{"compound": "MoNbS2Se2", "space_group": "P-6m2, No. 187", "system": "point defect Sb_Mo, substitution level 1/4", "method": "TPSS", "remark": "doubtful: the cells may differ in a second way, such as a distortion that only some of them made, so their differences needn't come from the stated change", "density of electronic states g(E) within roughly 0.4 eV on either side of the Fermi level [states/eV per atom]": 0.562}